Crystal & System & Theory & Remark & Arrhenius activation energy of the reaction from the adsorbed state (250 °C) [eV] & Log10 of the rate constant of the reaction from the adsorbed state in s⁻¹ (250 °C) & Log10 of the reverse rate constant in s⁻¹ (250 °C) & Log10 of the reaction probability per collision (250 °C) \\
\hline
methylated amorphous SiO2 (a model of SiOCH), with 2.8 Si-CH3 and 1.4 OH per nm² & reaction [C4H12NSi]* + Ru(chd)(CO)3 → [C4H12NSi]Ru(chd)(CO)2* + CO (Ru(chd)(CO)3 = tricarbonyl(1,3-cyclohexadiene)ruthenium) at a full inhibitor layer of bis(dimethylamino)dimethylsilane (bound by SiMe2(NMe2)2 + H* → SiC4H12N* + C2H7N; 0.7 per nm²), 1.45 nm² cell, gas at 10 Pa & transition-state theory on ωB97M-V//r²SCAN+rVV10 & not checked against measurements; an unconfirmed saddle; one patch of a glass that a learned potential made; the slab may have a lower form; with estimated vibrations & 1.78 & -4.5 & 4.8 & -16.9 \\
bare Ru(0001) & reaction Ru(EtCp)2 → C14H17Ru* + H* (by C-H scission; Ru(EtCp)2 = bis(ethylcyclopentadienyl)ruthenium) at a full inhibitor layer of trimethoxy(propyl)silane (bound by Si(nPr)(OMe)3 → SiC6H15O3* + ½ H2; 1.9 per nm²), less one molecule per cell,, 1.57 nm² cell, gas at 10 Pa & transition-state theory on rev-vdW-DF2//r²SCAN+rVV10 & not checked against measurements; with estimated vibrations & 0.04 & 12.7 & 7.0 & 0.0 \\